When Ca2SiTeSe3 (space group Amm2) is calculated with PBEsol (remark: doubtful: the cell and its end members may not have kept one structure), the energy of mixing from Ca2SiSe4 and Ca2SiTe4 in the Cmmm structure is -15.37 meV/atom.